amorphous Ga-Zn oxide (Ga:Zn = 5:1), O atom (neighbours Ga at 1.84 Å (which has 4 O), Ga at 1.95 Å (4 O), Ga at 2.09 Å (4 O); 1.99 Å from the defect) at an O vacancy (charge +2; the missing O was bonded to 3 Ga; nearest metals Ga at 1.7 Å, Ga at 2.4 Å, Ga at 2.7 Å, Ga at 2.9 Å and Ga at 3.2 Å) by LAK on r²SCAN geometries (remark: such values missed their lab check; a learned potential made the glass) → C_Q(¹⁷O) 6.03 MHz, quadrupolar asymmetry 0.64
gaseous Fe(dmbd), name: (2,3-dimethylbutadiene)iron by G0W0@ωB97X-D3(BJ)//ωB97X-D3(BJ) (remark: not checked against measurements) → ionization energy of occupied level 13, counted from the highest, degenerate levels grouped 12.2 eV, ionization energy of occupied level 14, counted from the highest, degenerate levels grouped 12.3 eV, ionization energy of occupied level 15, counted from the highest, degenerate levels grouped 12.3 eV, ionization energy of occupied level 16, counted from the highest, degenerate levels grouped 13.2 eV, ionization energy of occupied level 17, counted from the highest, degenerate levels grouped 13.3 eV, ionization energy of occupied level 18, counted from the highest, degenerate levels grouped 13.3 eV
SiCl3N(C(CH3)(NCH3))(CH3)* on CoSi2(110) (Co/Si termination) by RPBE//rev-vdW-DF2 (remark: the same calculation in rev-vdW-DF2 missed its lab check; a lower, chelated state may have been missed) → binding energy to the surface (negative if bound) 0.46 eV, formation energy w.r.t. CH4(g), NH3(g), SiH4(g), HCl(g) and H2(g) 3.39 eV
HfSiO4 (I41/amd), Ti on Hf's site next to a vacancy of O, charge -2, spin 1, about Cs symmetry, nucleus: Si with 4 O at 1.58 to 1.65 Å, 3.16 Å from the atom with the most spin by hybrid DFT (HSE06) → spin-up minus spin-down electron count in the atom's Voronoi cell 0.004 electrons, site-projected net spin of s character (PAW sphere) 0.001 electrons, integrated p spin density inside the atomic PAW sphere 0.002 electrons
a shorted capacitor of polar (Pca21) Hf0.5Zr0.5O2 (001) between O-ended RuO2(100) electrodes, 8 cation planes thick, ordered alloy, rutile RuO2 strained to fit the film, abrupt single-domain model, polarization counted from cubic fluorite, with 1/2 O removed for each outermost cation at its top interface, polarized away from the top interface by RPBE on r²SCAN+rVV10 geometries (remark: not checked against measurements; sensitive to spin; sensitive to spin in the reference capacitor; the reference film became distorted at an interface) → change in electron barrier height at the top interface relative to the stoichiometric interface -1.42 eV
clean (001)-oriented β-Mo2N slab, etch step *NH2 + *NH → *N + NH3(g) (NH3 forming from NH2 and a neighbouring NH; once the site has reacted with 3 HCl), 1.44 nm² slab cell by r²SCAN+rVV10 (remark: not checked against measurements; r2SCAN+rVV10's magnetism here may be an artefact; the initial surface may have a lower form; the surface is metastable, as it has a lower form) → activation energy 1.83 eV
Sb substituting for Ta in amorphous TaB2, arithmetic mean over sites by PBEsol on r²SCAN geometries (remark: not checked against measurements; a learned potential made the glass; sites were chosen for an easy hop of the host's atom) → dopant–vacancy pair binding energy, adjacent Ta vacancy, positive if attractive 0.59 eV
cubic Y2O3, aluminum atom occupying an yttrium lattice site (AlY), charge +2, spin 1, on the Y site with 6 O at a mean 2.28 Å, about C2 symmetry, nucleus: O with 1 Al at 1.85 Å and 3 Y at 2.43 to 2.66 Å, 2.81 Å from the atom with the most spin, mean of 2 alike by r²SCAN on HSE06 geometries (remark: in a test radical the isotropic part was over 25% off the all-electron value) → isotropic ¹⁷O HFCC -8.62 MHz, ¹⁷O anisotropic hfi parameter (A∥ − a)/2 -6.30 MHz
zinc-blende ZnS (F-43m), vacancy of Zn next to a vacancy of Zn, charge -2, atom: Zn with 3 S at 2.25 to 2.28 Å, 4.1 Å from the defect by DFT (r2SCAN) → ground-state Bader charge of Zn 0.91 e, Bader charge difference Δq of Zn (defective minus pristine crystal) -0.03 e
the reaction RuCp2* + O* → Ru(cyclo[CCHCHCHCH])(Cp)* + OH* on Ru(0001) precovered with 10.1 O per nm², 1.59 nm² cell by r²SCAN+rVV10//rev-vdW-DF2 (remark: the same calculation in rev-vdW-DF2 missed its lab check on clean surfaces' barriers; the barrier may be too high, as the path starts above the reactants' lowest state) → energy barrier measured from the isolated adsorbed reactants 1.47 eV
wurtzite GaN (P63mc), Zn on Ga's site next to a vacancy of N, charge +1, spin 1/2, about Cs symmetry, nucleus: N with 4 Ga at 1.90 to 1.98 Å, 1.9 Å from the atom with the most spin, mean of 2 alike by DD-PBE0 on HSE06 geometries (remark: this charge is never the stable one) → ¹⁴N Fermi contact hyperfine constant 5.82 MHz, axial part b of the ¹⁴N hyperfine interaction (A∥ = a_iso + 2b) 1.71 MHz, quadrupolar coupling constant CQ for nitrogen-14 0.55 MHz, spin-up minus spin-down electron count in the atom's Voronoi cell 0.034 electrons
Mn-for-Sc substitution at the Σ3 (112)[1-10] STGB of L1₂-ordered Al3Sc, solute coverage 1.22 atoms/nm² by r²SCAN + Landauer transport (remark: this method missed its lab check on pure metals' clean boundaries; what a magnetic solute adds depends strongly on the functional; may not be converged) → change in specific resistance relative to the clean grain boundary 0.14 fΩ m², resistance–area product (RA) 1.92 fΩ m², 1 − T̄ (T̄ = mean electron transmission probability) 51.9 %, area-normalized Landauer conductance 0.2707 ×10¹⁵ S/m²
bare cubic TaN(100), recoil ejection of Ta from the surface, individual trajectory of tantalum recoiling perpendicularly outward from 0.35 Å below the slab's highest atom, initial kinetic energy 9.477 eV, 5 Ta–N bonds to the surface, 0 K, 0.77 nm² cell by r²SCAN molecular dynamics → E_kin,⊥ of the Ta atom at 16.41 fs 8.37 eV, E_kin,⊥ of the Ta atom at 36.06 fs 6.82 eV, E_kin,⊥ of the Ta atom at 55.71 fs 4.96 eV, E_kin,⊥ of the Ta atom at 78.17 fs 2.99 eV, E_kin,⊥ of the Ta atom at 109.04 fs 1.84 eV, E_kin,⊥ of the Ta atom at 151.15 fs 1.04 eV
ligand redistribution SiH(CH2CH3)2(CH3)(g) + Zn(C2H5)2(g) → SiH(CH2CH3)3(g) + Zn(C2H5)(CH3)(g) by PBE0-D3(BJ)//ωB97X-D3(BJ) (remark: not checked against measurements) → 298 K reaction enthalpy -9.3 kJ mol⁻¹
Si–O scission (cluster: Si(CH3)(OH)2-OSi(OH)3, model for: low-k OSG, etchant: aq. H2PO4⁻), 3 extra explicit H2O, [etchant] = 1 M, associative pathway by PBE0-D3(BJ)/SMD//B3LYP-D4 (remark: this method missed its lab check) → relative Gibbs energy of the pre-reactive complex (25 °C, separated reactants as zero) -20.7 kJ mol⁻¹, Gibbs free energy of the first transition state (Si-O bond formation) relative to the separated reactants at 25 °C 52.8 kJ mol⁻¹, ΔG(separated reactants → intermediate adduct) at 25 °C 49.5 kJ mol⁻¹, relative Gibbs energy of TS2 (Si-O cleavage and H transfer, 25 °C, separated reactants = 0) 65.8 kJ mol⁻¹, ΔG(separated reactants → product complex) at 25 °C -11.3 kJ mol⁻¹
C_O + H near the interface of amorphous Al2O3 on amorphous InGaZn4O7, 1.9 angstroms inside the InGaZn4O7 (amorphous) from interface 1 by hybrid DFT (HSE06) (remark: one site in one model; a metastable level; the glass itself may hold the carrier; the passivant doesn't stay bonded at the defect; includes a wider rearrangement of the stack; its depth differs with its charge; this method missed its lab check) → defect level (+3/+2) above EV of a-InGaZn4O7 2.31 eV
Ti2AlC (P6_3/mmc, No. 194), lithium diffusion by exchange with a vacancy, replacing aluminum, with an aluminum-site vacancy as its partner by RPBE on r²SCAN geometries (remark: the same calculation in r2SCAN missed its lab check; a structure wasn't relaxed in its final electronic state; diffusion in real samples may be far faster) → diffusion activation energy at the equilibrium vacancy concentration, bulk Al reference 3.52 eV
gas-phase reaction [IrCl(cod)]2 → 2 IrCl(cod), cod: 1,5-cyclooctadiene by a collision-limit estimate on r²SCAN-D4//PBE0-D3(BJ) (remark: not checked against measurements) → log10 of the upper-bound first-order rate constant (s⁻¹) in the high-pressure limit at 200 °C -7.0, log10 of the upper-bound first-order rate constant (s⁻¹) in the high-pressure limit at 300 °C -2.1, log10 of the upper-bound first-order rate constant (s⁻¹) in the high-pressure limit at 400 °C 1.3
gaseous Ti(C5Me5)H3, name: trihydrido(pentamethylcyclopentadienyl)titanium by binary-encounter-Bethe (BEB) theory on Hartree-Fock orbitals with an ωB97M-V threshold (remark: not checked against measurements) → Maxwellian electron-impact ionization rate coefficient at Te = 2 eV 8.9e-16 m³/s, Maxwellian electron-impact ionization rate coefficient at Te = 3 eV 6.2e-15 m³/s, Maxwellian electron-impact ionization rate coefficient at Te = 5 eV 3.8e-14 m³/s, Maxwellian electron-impact ionization rate coefficient at Te = 10 eV 1.9e-13 m³/s
heavily doped BP (F-43m) with 1.56% substitution of B by Sn ([Sn] = 6.7×10²⁰ cm⁻³), without spin-orbit coupling, periodic arrangement of neutral dopant atoms, undoped bulk r2SCAN cell dimensions by LAK on r²SCAN geometries (remark: not checked against measurements) → carrier group velocity at the Fermi surface divided by that of the pristine host band, corrected for the array's zone folding 1, band-unfolding weight on the Fermi surface 86 %, Sn band character at EF 4.3 %, replaced-atom character of the undoped band at the Fermi surface 0.6 %
Rh in place of one Pd atom in the top plane of the Pd(111) surface by r²SCAN+rVV10 on rescaled rev-vdW-DF2 geometries (remark: the same calculation in rev-vdW-DF2 missed its lab check on pure metals) → Rh-for-Pd substitution energy vs. solid rhodium and palladium 0.62 eV, energy of segregation from the corresponding site 4.5 Å deep to this site (negative if favorable) 0.33 eV
low-cristobalite SiO2(101) carrying 4.9 single (Q³) SiOH groups per 100 Å², reaction O-H* + O-AlMe(OiPr)* → (O)2Al(OiPr)* + CH4 (later ligand exchange; following O-H* + AlMe2(OiPr) → O-AlMe(OiPr)* + CH4; the grafted Al is bonded to one O and one OH of the surface), A_cell = 1.63 nm² by rev-vdW-DF2//r²SCAN+rVV10 (remark: not checked against measurements) → reaction energy to the separated products -0.51 eV, reaction energy with the products still adsorbed -0.66 eV, energy required to desorb the gaseous product 0.14 eV
polar orthorhombic (Pca21) Hf0.5Zr0.5O2 with uncompensated vacancies on 1.56% of the O sites, clamped to the polar phase's (001) plane at +2% biaxial strain, in its own lowest orientation, one quasi-random Hf16Zr16O63 cell by r²SCAN+rVV10 (remark: not checked against measurements) → pseudocubic lattice parameter, shortest axis 4.976 Å, middle pseudocubic lattice parameter 5.140 Å, longest cell edge in the pseudocubic setting 5.354 Å
layered hexagonal (held flat) AlN with Ga on 8.33% of the cation sites and La on 8.33% of the cation sites, stress-free, one quasi-random Al40Ga4La4N48 cell by r²SCAN+rVV10 → volume per cation 21.46 Å3, ratio of the c to the a lattice parameter 1.294
substitutional N_Si near the interface of HfO2 with an Si(001) substrate, d = 8.2 Å into Si, interface 2: lower Si(001)/HfO2 by HISS (remark: one site in one model; the same calculation in HSE06 missed its lab check) → trap energy ET − EV for the +1/0 transition, referenced to the Si valence band 0.45 eV, trap energy ET − EV for the 0/-1 transition, referenced to the Si valence band 1.31 eV
(-111)-oriented monoclinic HfO2 after surface hydroxylation (2.3 × 10¹⁴ terminal and 2.3 × 10¹⁴ bridging OH groups/cm²), adsorbed product of the step O-H* + O-Zr(C5H5)(NMe2)2* → (O)2Zr(C5H5)(NMe2)* + HNMe2 (earlier: ZrCp(NMe2)3 binds at O-H and loses NMe2 as HNMe2), θ = 0.76 nm⁻² by r²SCAN on r²SCAN+rVV10 geometries (remark: the product may have lower forms) → vacuum-level shift upon adsorption (vs. the adsorbate-free surface) -0.32 eV
β-Ga2O3 (C2/m), Al on Ga's site next to Be on Ga's site, charge +1, spin 1, on the Ga site with 4 O at a mean 1.84 Å and the Ga site with 6 O at a mean 2.00 Å, about C1 symmetry, nucleus: O with 3 Ga at 1.87 to 1.98 Å, 4.65 Å from the atom with the most spin by hybrid DFT (HSE06) → smallest-magnitude principal value of the ¹⁷O hyperfine tensor -5.89 MHz, principal component of A(¹⁷O) with the second-largest magnitude -5.95 MHz, principal component of A(¹⁷O) with the largest absolute value -60.1 MHz, A_iso^core(¹⁷O) 15.4 MHz
the reaction H2* → 2 H* on Si-terminated MnP-type RhSi(011) (axes b < a < c) precovered with 12.6 Si per nm², 1.58 nm² cell by rev-vdW-DF2 (remark: the search may have missed a lower arrangement of the layer) → TS bond distance of the cleaving H–H bond 1.00 Å, magnitude of the TS imaginary frequency with the slab atoms held fixed 876 cm-1, q_ads(TS), net Bader charge -0.32 e, ΔZPE‡ (forward) -0.02 eV
the reaction Al(CH3)2* → Al(CH3)* + CH3* on Rh(100) by rev-vdW-DF2 (remark: this method puts whole depositions too far uphill) → ΔEr (each adsorbed species calculated separately) -0.72 eV
a shorted capacitor of polar (Pca21) Hf0.5Zr0.5O2 (001) between Zr-ended ZrB2(0001) electrodes, 8 cation planes thick, ordered alloy, AlB2-type ZrB2 strained to fit the film, abrupt single-domain model, polarization counted from cubic fluorite, polarized from bottom to top, with one O moved from the film's outermost layer into the electrode at the bottom interface, one per 79 Å², neutral cell, planes counted from the interface that the polarization points away from by r²SCAN+rVV10 (remark: not checked against measurements; the film became distorted at an interface) → average cation Bader charge in cation layer 1 2.11 e, average cation Bader charge in cation layer 2 2.67 e, average cation Bader charge in cation layer 3 2.67 e, average cation Bader charge in cation layer 4 2.67 e, average cation Bader charge in cation layer 5 2.67 e, average cation Bader charge in cation layer 6 2.62 e
amorphous In-Ga mixed oxide with a molar In-to-Ga ratio of 1:2, O atom (bonded to 3 Ga; 3.19 Å from the defect) at an O vacancy holding one H (charge -1; as H on metal; the missing O was bonded to 1 In and 2 Ga; nearest metals Ga at 1.8 Å, In at 2.1 Å, Ga at 2.4 Å, In at 3.0 Å and Ga at 3.6 Å) by DFT (r2SCAN) (remark: such values missed their lab check; a learned potential made the glass; it may ionize in a larger cell; metals trap two of the electrons, and in HSE06 such forms are almost never as stable as charge +1) → C_Q(¹⁷O) 6.03 MHz, quadrupolar asymmetry 0.16
diamond cubic Si, platinum-antimony pair (PtSi–SbSi), charge 0, spin 1/2, about Cs symmetry, nucleus: Si with 4 Si at 2.35 to 2.37 Å, 5.94 Å from the atom with the most spin, mean of 2 alike by hybrid DFT (HSE06) (remark: the isotropic part lacks core polarization) → ²⁹Si isotropic hf coupling (Axx + Ayy + Azz)/3 -20.7 MHz, silicon-29 dipolar hyperfine coupling constant (A∥ − A_iso)/2 -2.61 MHz